Calculations on Li2HgGeS3Se [P1] (ordered P1 structure with 50% unlike-atom pairs) with DFT-PBEsol (remark: doubtful) yield a hole mass (harmonic mean over directions) of 0.510 m_e.